Simulation summary

Crystal & Symmetry & System & Theory & Remark & Result \\
\hline
clean (110) facet of W & - & reaction TaCl5 → TaCl4* + Cl* at a full inhibitor layer of aniline (bound by aniline → C6H6N* + ½ H2; 2.0 per nm²), less one molecule per cell,, 1.48 nm² supercell & r2SCAN+rVV10 & not checked against measurements; the inhibitors move aside, over an unknown barrier & transition-state energy (relative to the separated reactants) -4.87 eV; activation barrier (from the adsorbed state) 0.04 eV; reaction energy (from the separated reactants to the adsorbed products) -4.89 eV \\
the aqueous equilibrium C2H6NO2⁺ ⇌ C2H5NO2 + H⁺ & - & ligand, in any protonation state: glycinate & r2SCAN-D4/SMD//B3LYP-D4 with 12 explicit outer waters & the method's mean absolute error on like measurements is 2.0 log units; a structure keeps a stray imaginary mode & pKa at 25 °C 0.1 \\
homogeneous gas reaction in which Pt(CH$_{3}$)$_{2}$ oxidatively adds NH$_{3}$ to afford PtH(CH$_{3}$)$_{2}$(NH$_{2}$) & - & - & transition-state theory with Eckart tunneling on ωB97M-V//ωB97X-D3(BJ) & this method missed its lab check on rates; may be far slower at low pressure & log10 of the reaction probability per collision (100 °C, high-pressure limit) -14.0; log10 of the reaction probability per collision (200 °C, high-pressure limit) -12.0; log10 of the reaction probability per collision (300 °C, high-pressure limit) -10.6; log10 of the reaction probability per collision (400 °C, high-pressure limit) -9.6 \\
the reaction cyclo[CH(Si)CHCHCHCH]* → (Cp)* + Si* on Si-terminated Mo3Si(110) & - & - & rev-vdW-DF2 & not checked against measurements & reaction energy (each species adsorbed separately) -0.42 eV \\
a-InGaZnO$_{4}$ at a low density of 5.24 g/cm³ & - & O atom (of those within 4 Å) whose 1s level changes most at an O vacancy (charge +2) & r2SCAN with a full core hole & such values missed their lab check; a learned potential made the glass; most sites include a lasting rearrangement of the glass & shift of the centroid of the O K-edge absorption (relative to the same atom without the defect, mean over 16 sites) -0.14 eV; shift of the centroid of the O K-edge absorption (relative to the same atom without the defect, lowest of 16 sites) -0.55 eV; shift of the centroid of the O K-edge absorption (relative to the same atom without the defect, highest of 16 sites) 0.16 eV; scatter (1σ) of the shift of the centroid of the O K-edge absorption (over 16 sites) 0.21 eV \\
CH$_{2}$N* dissociation to CH$_{2}$* + N* on the Al$_{3}$Sc(111) surface exposing both Al and Sc & - & - & rev-vdW-DF2 & this method missed its lab check & activation barrier from the adsorbed reactant 1.14 eV \\
baddeleyite-type HfO$_{2}$ & - & interstitial B atom (B$_\text{i}$), M$_{tot}$ = 0 μ_B at q = +1, M$_{tot}$ = 1 μ_B at q = 0 & HISS & one charge is never the lowest (negative U); from an extrapolated curve; such values missed their lab check & relaxation energy (charge 0, from the geometry of charge +1) 1.15 eV; Huang Rhys factor (charge 0, from the geometry of charge +1) 26 \\
one N atom filling a single Al vacancy 4.2 Å beneath the Al/Ni-terminated (110) facet of NiAl & - & relaxed N position: off-site & r2SCAN+rVV10 on rescaled rev-vdW-DF2 geometries & the same calculation in rev-vdW-DF2 missed its lab check on pure metals & substitution energy (N taken from gaseous NH3 minus 3/2 H2, Al returned to solid Al) 4.73 eV \\
a-InGaZnO (In:Ga:Zn = 5:1:3) & - & O atom (bonded to 3 In and 2 Zn at 2.04 to 2.56 Å), defect-free, melt-quenched sample 2 & r2SCAN & such values missed their lab check; a learned potential made the glass & quadrupole coupling C_Q of ¹⁷O 0.89 MHz; field-gradient asymmetry η 0.83 \\
clean (0001) facet of Ru & - & reaction SiH(NMe2)3 → Si(NMe2)3* + H* (SiH(NMe2)3 = tris(dimethylamino)silane) at a full inhibitor layer of (dimethylamino)trimethylsilane (bound by SiMe3(NMe2) → SiC5H14N* + ½ H2; 1.9 per nm²), 1.57 nm² supercell & rev-vdW-DF2//r2SCAN+rVV10 & not checked against measurements; from a constrained structure, not a true saddle; the inhibitors move aside, over an unknown barrier; the top may be a constrained point on the way into the layer & transition-state energy (relative to the separated reactants) 0.30 eV \\
gaseous TaHF & - & name: fluorohydridotantalum & ωB97M-V//ωB97X-D3(BJ) & a ground state's spin is unsure & change in the cation's energy on relaxing from the neutral's geometry -0.41 eV; change in the anion's energy on relaxing from the neutral's geometry -0.04 eV \\
WF6 adsorbed on amorphous SiO2 with 4.1 Si-CH3 per nm² & - & coverage 0.69 per nm², intact & rev-vdW-DF2//r2SCAN+rVV10 & not checked against measurements; one small patch, and a learned potential made the glass & adsorption energy (negative if bound) -0.33 eV \\
ordered Ga$_{0.125}$Al$_{0.875}$N & Cm & Pt replacing Al (Pt$_\text{Al}$), alloy with ordered site occupancy, 2a crystallographic site with 4 adjacent nitrogen atoms, 1.90 Å away on average & HSE06 & - & zero phonon line (hole capture at charge -1) 2.76 eV; relaxation energy (hole capture at charge -1) 0.74 eV; mean phonon energy (hole capture at charge -1) 62 meV; lower bound on the Huang Rhys factor (hole capture at charge -1) 12.0; classical barrier to nonradiative capture (hole capture at charge -1) 1.36 eV; emission peak if radiative (hole capture at charge -1) 2.01 eV \\
w-AlN & - & Pt replacing Al (Pt$_\text{Al}$), charge state -3, Pt relaxed off-center & PBEsol & - & distance from Pt to Al (the nearest Al among the neighbors of Pt and of its starting site) 2.47 Å; stretching force constant between Pt and Al (the nearest Al among the neighbors of Pt and of its starting site) 4.6 eV/Å² \\
gas-phase ion-pair formation e⁻ + AlCl3(NCMe) → AlCl3⁻ + MeCN⁺ + e⁻ & - & NCMe: acetonitrile & B2GP-PLYP-D3(BJ)//ωB97X-D3(BJ) & not checked against measurements & thermochemical threshold energy at 0 K 12.01 eV \\
a-InGaZnO (In:Ga:Zn = 1:1:2) & - & O atom (neighbours In at 2.14 Å (which has 4 O), In at 2.28 Å (6 O), In at 2.32 Å (5 O), In at 2.32 Å (6 O); 2.75 Å from the defect) at an O vacancy (charge +1; the missing O was bonded to 2 In and 2 Zn; nearest metals Zn at 2.0 Å, In at 2.1 Å, In at 2.3 Å, Zn at 2.5 Å and In at 3.2 Å) & r2SCAN & a learned potential made the glass; this form is never the stable one in HSE06 & net s spin on the atom (in its PAW sphere) 0.006 electrons; net p spin on the atom (in its PAW sphere) 0.042 electrons \\
the aqueous equilibrium [Co(HO2)(H2O)5]²⁺ + HO2⁻ ⇌ [Co(H2O2)(O2)(H2O)4]⁺ + H2O & - & ligand, in any protonation state: peroxide & PBE0-D3(BJ)/SMD//B3LYP-D4 with 12 explicit outer waters & the same calculation in ωB97M-V/SMD missed its lab check; the method's mean absolute error on like measurements is 2.2 log units; a ligand is largely a radical, so the oxidation state is only formal & log10 of the binding constant at 25 °C 10.1 \\
bixbyite In2O3 & Ia-3 & Mg on In's site next to a vacancy of O, charge +2, spin 1/2, on the In site with 6 O at a mean 2.19 Å, about C1 symmetry, nucleus: Mg with 5 O at 1.99 to 2.10 Å, part of the defect, 2.03 Å from the atom with the most spin & HSE06 & the isotropic part lacks core polarization & isotropic ²⁵Mg hyperfine coupling a 5.33 MHz; axial ²⁵Mg hyperfine coupling b (A∥ = a + 2b) -0.18 MHz \\
a-InGaZnO (In:Ga:Zn = 2:2:1) & - & Ga atom (bonded to 4 O; 3.60 Å from the defect) at interstitial H (charge -1; as H on metal; nearest metals Ga at 1.6 Å, In at 1.9 Å, Ga at 2.7 Å, Zn at 3.1 Å and Ga at 3.2 Å) & r2SCAN & such values missed their lab check; a learned potential made the glass; usually not the lowest form at this charge & quadrupole coupling C_Q of ⁷¹Ga 14.1 MHz; field-gradient asymmetry η 0.53 \\
monoclinic Ga$_{2}$O$_{3}$ & - & Mn replacing Ga (Mn$_\text{Ga}$), charge 0, spin 2, on the Ga site with 6 O at a mean 2.00 Å, about C1 symmetry, nucleus: Ga with 4 O at 1.83 to 1.87 Å, 3.28 Å from the atom with the most spin, mean of 2 alike & r2SCAN on HSE06 geometries & - & quadrupole coupling eQVzz/h of ⁶⁹Ga 14.5 MHz; net spin on the atom (in its Voronoi cell) 0.003 electrons \\
Zn/1T-ZrS$_{2}$ monolayer with one upper-face S monovacancy (one Zn atom, no substrate) & - & transition-state structure for through-plane migration across the sheet & r2SCAN+rVV10 & - & deformation energy of the sheet 0.73 eV \\
amorphous-state AlF$_{3}$ & - & ligand transfer F* + Al(CH3)3 → CH3* + AlF(CH3)2, which hands CH3 to a top Al atom (originally bonded to 5 F), 1.39 nm² surface cell & transition-state theory on RPBE//r2SCAN+rVV10 & r2SCAN+rVV10 missed its lab check on barriers; a higher saddle may lie on the way; one site of one small amorphous model; the products lie above the transition state & log10 of the rate of crossing the barrier in s⁻¹ (from the gas at 1 Torr, per free site, 250 °C) -1.4; log10 of the rate of crossing the barrier in s⁻¹ (from the gas at 1 Torr, per free site, 350 °C) -1.2; log10 of the rate constant of crossing the barrier in s⁻¹ (from the adsorbed state, 150 °C) 10.6; log10 of the rate constant of crossing the barrier in s⁻¹ (from the adsorbed state, 250 °C) 11.0; log10 of the rate constant of crossing the barrier in s⁻¹ (from the adsorbed state, 350 °C) 11.3 \\
clean (110) facet of Mo & - & reaction Mo(PhEt)2 → C16H19Mo* + H* (by C-H scission; Mo(PhEt)2 = bis(ethylbenzene)molybdenum) at a full inhibitor layer of acetylacetone (enol) (bound by Hacac → C5H7O2* + ½ H2; 3.3 per nm²), less one molecule per cell,, 1.54 nm² supercell & r2SCAN+rVV10 & - & reacting C-H distance at the transition state 1.45 Å; reacting H-Mo distance at the transition state 1.79 Å; reacting C-Mo distance at the transition state 2.62 Å \\
rutile-type TiO$_{2}$ with 2 Sn substituted for Ti per 8 formula units & - & SG P1, 1 SQS cell, unstressed & DD-PBE0 on r2SCAN+rVV10 geometries & not checked against measurements & computed band gap 3.29 eV \\
ClF3 adsorbed on a free sheet of graphene & - & coverage 0.77 per nm², intact & RPBE-D3//r2SCAN+rVV10 & not checked against measurements & adsorption energy (negative if bound) -0.35 eV \\
short-circuited CoSi$_{2}$/o-Hf$_{0.5}$Zr$_{0.5}$O$_{2}$/CoSi$_{2}$ heterostructure (polar Pca2_1 phase, Si-terminated electrodes, all layers (001)-oriented) & - & single-domain ordered alloy with 16 cation layers, abrupt contacts to fluorite-type CoSi$_{2}$ strained to the film's lattice, zero of polarization at cubic fluorite & LDA on r2SCAN+rVV10 geometries & the same calculation in HSE06 missed its lab check; the electrode is strained by up to 5.1% & electron barrier (interface that the polarization points away from) 1.22 eV; electron barrier (interface that the polarization points toward) 1.21 eV; hole barrier (interface that the polarization points away from) 2.75 eV; hole barrier (interface that the polarization points toward) 2.75 eV \\
F segregated at the Σ3 (112)[1-10] symmetric tilt grain boundary in fcc Cu & - & one impurity atom per 0.63 nm² & RPBE & only its sign in r2SCAN was checked against measurements & Rice-Wang change in the work of separation per solute atom (negative if embrittling) (solute left where the cleavage finds it) -1.60 eV \\
Si$_{3}$H$_{8}$ adsorbed on the hydroxylated α-Al$_{2}$O$_{3}$ (0001) surface (15.3 bridging OH nm⁻²) & - & undissociated, 0.73 molecules/nm² & r2SCAN+rVV10 & - & deformation energy of the surface 0.01 eV; deformation energy of the adsorbate 0.06 eV; interaction energy of the deformed adsorbate and surface -0.55 eV; nonlocal dispersion term of the adsorption energy -0.32 eV \\
substitutional B at the W site 1.2 Å below the Si-terminated (112) surface of tetragonal WSi$_{2}$ & - & relaxed B position: off-site & rev-vdW-DF2 & this method missed its lab check on pure metals; metastable, as a structure with a displaced host atom lies lower & substitution energy (B taken from gaseous BH3 minus 3/2 H2, W returned to solid W) 2.44 eV; segregation energy (from the like site 5.1 Å deep, negative if this site is favored) -0.90 eV \\
an O vacancy in amorphous In-Zn oxide (In:Zn = 1:3) & - & 153-atom sample no. 1 & DD-PBE0 & a learned potential made the glass; not checked against measurements & transition level below conduction band (+2/0, between each charge's most stable site) 0.10 eV \\
diamond cubic Si & Fd-3m & B on Si's site next to interstitial Fe, charge 0, spin 3/2, about C3v symmetry, nucleus: Si with 4 Si at 2.36 to 2.47 Å and 1 Fe at 2.41 Å, 2.41 Å from the atom with the most spin, mean of 3 alike & PBEsol on HSE06 geometries & - & net spin on the atom (in its Voronoi cell) 0.087 electrons \\
zinc-blende InP & F-43m & Ga on P's site, charge -2, atom: P with 4 In at 2.53 to 2.60 Å, 4.2 Å from the defect & PBEsol ΔSCF on r2SCAN geometries & such values missed their lab check, which had only other elements; one k-point can split like atoms by about 0.3 eV & core-level P 2p binding-energy shift (relative to the perfect crystal) -0.53 eV \\